DFT results

tetragonal AlBAs₂ in #115, (001) biaxial strain, ε = -0.75%; r²SCAN; lowest zone-center optical phonon frequency (negative if imaginary) 83.52 1/cm
tetragonal intermetallic Fe₃CoSn₈ in #89; GGA-PBEsol (remark: not the ground state; doubtful: the cell isn't fully relaxed); calculated VBM–CBM gap 0.00 eV
rhombohedral intermetallic BaNiLiGa in #160; HSE; calculated VBM–CBM gap 0.00 eV
trigonal zirconium niobium aluminum carbide Zr₃NbAl₂C₂ in #156; GGA-PBEsol; elastic stiffness constant C33 242.3 GPa; elastic stiffness constant C44 107.5 GPa; Voigt-Reuss-Hill Poisson ratio ν_VRH 0.219; v_L (polycrystal) 6.962 km s⁻¹; transverse elastic wave velocity in the polycrystal 4.177 km s⁻¹; Θ_D (elastic) 543.3 K
orthorhombic Li₃TaSe₂Te₂ in #35, +1.5% strain applied along the [010] axis; PET-OMat-S (machine-learned potential); energy relative to the unstrained structure 0.245 meV atom⁻¹; uniaxial stress σ (positive in tension) 0.159 GPa
orthorhombic Bi₂OS₂ in #72; SevenNet-0 (machine-learned potential); mean atomic volume 22.3 Å³/atom
triclinic Zn₂SnSiAs₃P in #1; r²SCAN; enthalpy of formation -0.28 eV atom⁻¹
trigonal In₃Al₃P₅As in #156; DFT-LDA; effective mass of electrons 0.12 m₀
tetragonal ordered GaP₀.₈As₀.₂ in #119; PET-OMAD-S+D3(BJ) (machine-learned potential); elastic stiffness constant C44 58.81 GPa; Voigt-Reuss-Hill Poisson ratio ν_VRH 0.270; theoretical Vickers hardness (H_v, empirical model) 6.688 GPa; v_L (polycrystal) 5.561 km s⁻¹; transverse elastic wave velocity in the polycrystal 3.123 km s⁻¹; Θ_D (elastic) 381.1 K
rhombohedral GaAl₄PSb₄ in #160, +3% (0001) biaxial strain, out-of-plane dimension fixed; MACE-MPA-0 (machine-learned potential) (remark: without LO-TO splitting); highest Γ-point phonon frequency 370 1/cm
monoclinic HfSnS₂Se₂ in #8, -4.5% strain applied along the [001] axis; r²SCAN+D3(BJ) (remark: without LO-TO splitting); highest Γ-point phonon frequency 329 1/cm
tetragonal Y₄SeO₃F₄ in #107; GGA-PBEsol; calculated VBM–CBM gap 1.70 eV